Computed values

formula, system, theory, remark, binding energy Eb of the aluminum 2p3/2 level with respect to the vacuum level of the surface without adsorbates (calibrated to one measured line) [eV]
amorphous InGaZnO4 with 6.9 OH per nm², "Al atom (bonded to 2 C and Cl, and to O of the surface) of intact adsorbed AlMe2Cl, coverage 0.86 per nm²", r²SCAN ΔSCF on r²SCAN+rVV10 geometries, "its lab check passed, but had no case like this; one small patch, and a learned potential made the glass; the surface is metastable, as it has a lower form; its calibration, in a metal, may not carry over; a bond of the surface opens", 78.32